Computed values

NH3 on Ir(211), 1.09 nm² surface supercell; optB88-vdW//rev-vdW-DF2; average binding energy per adsorbate at 0.9 per nm², with negative meaning bound -1.43 eV; average binding energy per adsorbate at 3.7 per nm², with negative meaning bound -1.14 eV; average binding energy per adsorbate at 5.5 per nm², with negative meaning bound -0.96 eV; average binding energy per adsorbate at 7.3 per nm², with negative meaning bound -0.77 eV
CH3 adsorbate layer on the mixed Mo–N termination of β-Mo2N(001), 1.08 nm² surface supercell; optB88-vdW//rev-vdW-DF2 (remark: not checked against measurements; the surface itself rearranges); average binding energy per adsorbate at 13.0 per nm², with negative meaning bound -1.23 eV
an adlayer of CH3 on Ru(10-15), 1.35 nm² cell; RPBE//rev-vdW-DF2; average binding energy per adsorbate at 0.7 per nm², with negative meaning bound -2.11 eV; average binding energy per adsorbate at 3.0 per nm², with negative meaning bound -2.00 eV; average binding energy per adsorbate at 4.4 per nm², with negative meaning bound -1.80 eV; average binding energy per adsorbate at 5.9 per nm², with negative meaning bound -1.71 eV; average binding energy per adsorbate at 7.4 per nm², with negative meaning bound -1.61 eV; average binding energy per adsorbate at 8.9 per nm², with negative meaning bound -1.46 eV
CO* on Ni-terminated δ-Ni2Si(100) (b < a < c), 1.05 nm² surface supercell; optB88-vdW//rev-vdW-DF2 (remark: not checked against measurements; the surface itself rearranges; a forced packing, past saturation); average binding energy per adsorbate at 13.4 per nm², with negative meaning bound -0.83 eV; average binding energy per adsorbate at 14.3 per nm², with negative meaning bound -0.74 eV
PF3 on Ni(111), 0.85 nm² surface supercell; RPBE//rev-vdW-DF2 (remark: not checked against measurements; at best metastable in rev-vdW-DF2; a forced packing, past saturation); average binding energy per adsorbate at 7.1 per nm², with negative meaning bound 0.95 eV
CH3 adsorbate layer on the mixed Mo–Si termination of tetragonal MoSi2(110), 1.25 nm² surface supercell; r²SCAN+rVV10//rev-vdW-DF2 (remark: not checked against measurements; the surface itself rearranges); average binding energy per adsorbate at 8.8 per nm², with negative meaning bound -1.76 eV; average binding energy per adsorbate at 9.6 per nm², with negative meaning bound -1.69 eV; average binding energy per adsorbate at 10.4 per nm², with negative meaning bound -1.57 eV
AlCl on Mo(111), 1.2 nm² surface supercell; rev-vdW-DF2 (remark: not checked against measurements); average binding energy per adsorbate at 2.5 per nm², with negative meaning bound -3.59 eV; average binding energy per adsorbate at 3.3 per nm², with negative meaning bound -3.61 eV; average binding energy per adsorbate at 4.2 per nm², with negative meaning bound -3.58 eV; average binding energy per adsorbate at 5.0 per nm², with negative meaning bound -3.51 eV; average binding energy per adsorbate at 5.8 per nm², with negative meaning bound -3.46 eV; average binding energy per adsorbate at 7.5 per nm², with negative meaning bound -3.28 eV
AlF adlayer on the Al-terminated γ-TiAl(110) surface, 1.37 nm² surface supercell; RPBE//rev-vdW-DF2 (remark: not checked against measurements); average binding energy per adsorbate at 0.7 per nm², with negative meaning bound -1.89 eV; average binding energy per adsorbate at 2.2 per nm², with negative meaning bound -1.82 eV; average binding energy per adsorbate at 4.4 per nm², with negative meaning bound -1.78 eV; average binding energy per adsorbate at 8.8 per nm², with negative meaning bound -1.70 eV; average binding energy per adsorbate at 9.5 per nm², with negative meaning bound -1.69 eV
adsorbate layer of NO on NbSi2(10-12) with Si termination, 1.53 nm² surface supercell; RPBE//rev-vdW-DF2 (remark: not checked against measurements; the surface itself rearranges; at best metastable in rev-vdW-DF2; lies above a mixture of thinner and denser layers in rev-vdW-DF2); average binding energy per adsorbate at 9.1 per nm², with negative meaning bound -1.37 eV
NO adlayer on Si-terminated TiSi2 (C54) (111), 1.36 nm² surface supercell; optB88-vdW//rev-vdW-DF2 (remark: not checked against measurements; the surface itself rearranges; at best metastable in rev-vdW-DF2; lies above a mixture of thinner and denser layers in rev-vdW-DF2); average binding energy per adsorbate at 7.3 per nm², with negative meaning bound -2.26 eV
CH3 adlayer on the Si-terminated RhSi(011) surface (MnP-type structure, axes b < a < c), 1.58 nm² surface supercell; r²SCAN+rVV10//rev-vdW-DF2 (remark: not checked against measurements; the surface itself rearranges; at best metastable in rev-vdW-DF2; a forced packing, past saturation); average binding energy per adsorbate at 12.6 per nm², with negative meaning bound -1.31 eV
adlayer of tmeda on Al/Co-terminated CoAl(110), 1.6 nm² cell, tmeda: tetramethylethylenediamine; rev-vdW-DF2 (remark: not checked against measurements; at best metastable in rev-vdW-DF2); average binding energy per adsorbate at 2.5 per nm², with negative meaning bound -0.80 eV
an adlayer of AlCl on Rh(111), 1.01 nm² cell; RPBE//rev-vdW-DF2 (remark: not checked against measurements; the surface itself rearranges); average binding energy per adsorbate at 11.9 per nm², with negative meaning bound -2.32 eV
AlCl on Cu(111), 0.9 nm² surface supercell; rev-vdW-DF2 (remark: not checked against measurements; at best metastable in rev-vdW-DF2); average binding energy per adsorbate at 8.9 per nm², with negative meaning bound -2.31 eV
adsorbate layer of NO on Mo5Si3(110) with Si termination, 1.01 nm² surface supercell; RPBE//rev-vdW-DF2 (remark: not checked against measurements; the surface itself rearranges; at best metastable in rev-vdW-DF2); average binding energy per adsorbate at 11.9 per nm², with negative meaning bound -0.93 eV; average binding energy per adsorbate at 14.9 per nm², with negative meaning bound -0.67 eV
AlCl on Pt(111), 1.29 nm² surface supercell; rev-vdW-DF2 (remark: not checked against measurements); average binding energy per adsorbate at 0.8 per nm², with negative meaning bound -3.89 eV; average binding energy per adsorbate at 3.1 per nm², with negative meaning bound -3.87 eV; average binding energy per adsorbate at 4.7 per nm², with negative meaning bound -3.85 eV; average binding energy per adsorbate at 6.2 per nm², with negative meaning bound -3.82 eV; average binding energy per adsorbate at 7.8 per nm², with negative meaning bound -3.77 eV; average binding energy per adsorbate at 10.9 per nm², with negative meaning bound -3.29 eV
CO adsorbed on Al/Ni-terminated NiAl(110), 0.94 nm² surface supercell; optB88-vdW//rev-vdW-DF2 (remark: not checked against measurements); average binding energy per adsorbate at 12.8 per nm², with negative meaning bound -0.91 eV
adlayer of chd on Ru/Si-terminated CsCl-type RuSi(110), 0.97 nm² cell, chd: 1,3-cyclohexadiene; rev-vdW-DF2 (remark: not checked against measurements); average binding energy per adsorbate at 1.0 per nm², with negative meaning bound -1.53 eV; average binding energy per adsorbate at 2.1 per nm², with negative meaning bound -1.38 eV; average binding energy per adsorbate at 3.1 per nm², with negative meaning bound -0.86 eV
PF3* on Si-terminated IrSi(011) (axis setting b < a < c), 1.57 nm² surface supercell; optB88-vdW//rev-vdW-DF2 (remark: not checked against measurements; the surface itself rearranges; at best metastable in rev-vdW-DF2; a forced packing, past saturation; lies above a mixture of thinner and denser layers in rev-vdW-DF2); average binding energy per adsorbate at 5.7 per nm², with negative meaning bound -0.82 eV
an adlayer of atomic Zn on W(110), 1.14 nm² cell; rev-vdW-DF2 (remark: not checked against measurements; at best metastable in rev-vdW-DF2; lies above a mixture of thinner and denser layers in rev-vdW-DF2); average binding energy per adsorbate at 14.9 per nm², with negative meaning bound -1.67 eV
adsorbate layer of NO on Al3Ti(110) with Al termination, 1.4 nm² surface supercell; RPBE//rev-vdW-DF2 (remark: not checked against measurements; the surface itself rearranges; at best metastable in rev-vdW-DF2); average binding energy per adsorbate at 2.9 per nm², with negative meaning bound -2.09 eV; average binding energy per adsorbate at 5.7 per nm², with negative meaning bound -1.82 eV
adsorbed C6H6 on the Si-terminated (112) surface of tetragonal WSi2, 1.66 nm² surface supercell; r²SCAN+rVV10//rev-vdW-DF2 (remark: not checked against measurements; at best metastable in rev-vdW-DF2; a forced packing, past saturation); average binding energy per adsorbate at 4.8 per nm², with negative meaning bound 0.90 eV
adsorbed NO layer on the Si-terminated (210) surface of HfSi (lattice constants b < c < a), 1.07 nm² surface supercell; rev-vdW-DF2 (remark: not checked against measurements; at best metastable in rev-vdW-DF2); average binding energy per adsorbate at 7.5 per nm², with negative meaning bound -2.67 eV
NO-covered Al-terminated θ-CuAl2(001), 1.46 nm² surface supercell; optB88-vdW//rev-vdW-DF2 (remark: not checked against measurements; the surface itself rearranges); average binding energy per adsorbate at 5.5 per nm², with negative meaning bound -4.16 eV; average binding energy per adsorbate at 6.8 per nm², with negative meaning bound -4.02 eV
an adlayer of CO on Si-terminated TaSi2(10-12), 1.53 nm² cell; rev-vdW-DF2 (remark: not checked against measurements); average binding energy per adsorbate at 0.7 per nm², with negative meaning bound -1.42 eV; average binding energy per adsorbate at 2.0 per nm², with negative meaning bound -1.39 eV; average binding energy per adsorbate at 3.9 per nm², with negative meaning bound -1.35 eV; average binding energy per adsorbate at 5.9 per nm², with negative meaning bound -1.25 eV; average binding energy per adsorbate at 9.8 per nm², with negative meaning bound -0.91 eV; average binding energy per adsorbate at 13.1 per nm², with negative meaning bound -0.74 eV
adsorbed CO layer on the Si-terminated (210) surface of TiSi (lattice constants b < c < a), 0.97 nm² surface supercell; RPBE//rev-vdW-DF2 (remark: not checked against measurements; a forced packing, past saturation); average binding energy per adsorbate at 14.4 per nm², with negative meaning bound -0.13 eV